DFT results

initially bare Cu(111), then modified (added Cl: 4.6 per nm²), recoil ejection of CuCl from the surface, kick along the outward normal to the group CuCl as a whole with ligands that it shared with its neighbours, which has 9 Cu-Cu and 2 Cl-Cu bonds to the surface and whose Cu lies 1.82 Å below the highest atom, 0.66 nm² cell at 0 K
functional: r2SCAN molecular dynamics
remark: not checked against measurements
outward translational energy of desorbed CuCl (estimated, 5.135 eV recoil): 0.32 eV
outward translational energy of desorbed CuCl (estimated, 7.083 eV recoil): 2.34 eV